Computed values

formula  space group  case  functional  electron affinity [eV]
Ga₃NPSb  Cm  (010) slab, 7.5 Å film  LDA  4.0
Pb₄S₅Sn  I4/m  (110) slab, 13.1 Å film  HISS  3.0
KTlCdSnTe4  I222  (010) surface, 12.6 Å film  PBEsol  4.3
Al₃As₃In₂P₂  C2  (100) slab, 18.2 Å film  r²SCAN+SOC  3.4
GaO  Immm  (100) slab, 9.8 Å film  LDA  4.4
As₄GaIn₃  P3m1  (11-20) slab, 6.3 Å film  HSE06  4.0
GeSe₃Sr  C2/m  (001) slab, 14.1 Å film  HSE06  3.2
RbCaCl3  P4/mbm  (100) surface, 11.1 Å film  HSE06  1.9
Bi₂Mg₃  R-3c  (0001) slab, 8.6 Å film  HSE06  3.3
In4AlAs3Sb2  Cm  (010) surface, 4.4 Å film  r²SCAN+D4  3.6
Ca3N2  P-3m1  (10-11) surface, 8.9 Å film  WC  1.5
Br₄CaK₂  -  slab model of the (100) surface, about 12 Å thick (on the ordered crystal's own axes), with I for the outermost Br  HSE06  1.7
Br₂Ti  C2/m  two-dimensional (2D) nanosheet, 4 layers  rev-vdW-DF2  4.4
LaO₆SbSn  P312  (11-20) slab, 8.0 Å film  PBEsol  4.7
chalcopyrite BCuSe₂  -  (110) slab, 3.7 Å film  HSE06  3.4
HfO₈SiTi₂  Cmm2  (100) slab, 9.6 Å film  HSE06  5.6
GaIn₄P₄Sb  Imm2  (100) slab, 8.4 Å film  PBEsol  4.0
Ag₃BrI₂  Imm2  (010) slab, 13.5 Å film  r2SCAN  4.1
CsRbCd2P2  P-3m1  (11-20) surface, 4.4 Å film  HISS  0.9
As₃GaIn₄Sb₂  R3m  (11-20) slab, 8.7 Å film  HSE06  3.8
TeSe2  R-3m  sheet, 5 layers  rVV10  5.6
BiSbTe2Se  -  sheet  r2SCAN  4.6
GdKNaO₅Ta  P4/nmm  (100) slab, 11.3 Å film  r2SCAN  0.8
CuO₆Y₃  P-1  (110) slab, 11.5 Å film  PBEsol  5.0
CsS₂SeTi  P-1  (110) slab, 13.7 Å film  PBEsol  3.7
CdPb₃SSe₃  Cm  (010) slab, 4.2 Å film  HISS  2.9
CrI₆LiRb₂  -  slab model of the (10-10) surface, about 14 Å thick (on the ordered crystal's own axes)  PBEsol  4.0
ClSV  C2/m  two-dimensional (2D) nanosheet, 1 layer  PBEsol+SOC  5.0
KCNS  -  (010) film, about 13 Å thick  MS2  1.5
BiCl₆Li₂Rb  R-3  (11-20) slab, 9.9 Å film  HISS  3.3
inverse perovskite GeOSr₃  Pnma  (100) slab, 7.1 Å film  r2SCAN  1.8
Lu2TlF7  Cmmm  (100) surface, 10.3 Å film  PBEsol  2.4